Task: estimate the transition-state theory on optB88-vdW//r²SCAN+rVV10 result for the reaction C4H12NOSi* + H* → C4H13NOSi at a full inhibitor layer of bis(dimethylamino)dimethylsilane (bound by SiMe2(NMe2)2 + H* → SiC4H12N* + C2H7N; 2.1 per nm²) on a-SiO2 (4.1 OH/nm²) (1.45 nm² supercell) (remark: r2SCAN+rVV10 missed its lab check on layers' densities and losses; a lower path may exist; one patch of a glass that a learned potential made; the adsorbed product is no minimum; the loss may only thin the layer; the products lie above the transition state; the slab has a lower form).
Answer: log10(r_net / s⁻¹) per site at 150 °C, competing reactions neglected -10.0, log10(r_net / s⁻¹) per site at 250 °C, competing reactions neglected -4.5, log10(r_net / s⁻¹) per site at 350 °C, competing reactions neglected -0.8 and log10(r_net / s⁻¹) per site at 450 °C, competing reactions neglected 1.6